{"formula": "AlN", "case": "zirconium substitutional on aluminum next to a nitrogen-site vacancy (Zr(Al)–V(N)), charge -1, spin 1/2, about Cs symmetry, nucleus: Al with 3 N at 1.92 to 1.95 Å, 2.85 Å from the atom with the most spin, mean of 2 alike", "xc": "DD-PBE0 on HSE06 geometries", "²⁷Al quadrupolar coupling constant [MHz]": -4.82, "Voronoi spin population of the atom [electrons]": 0.143}
{"formula": "corundum (Al2O3)", "case": "tantalum substitutional on aluminum (Ta(Al)), charge -1, spin 3/2, about C3 symmetry, nucleus: Al with 6 O at 1.81 to 1.98 Å, 3.55 Å from the atom with the most spin, mean of 3 alike", "xc": "PBEsol on HSE06 geometries", "²⁷Al quadrupolar coupling constant [MHz]": -4.20, "Voronoi spin population of the atom [electrons]": 0.006}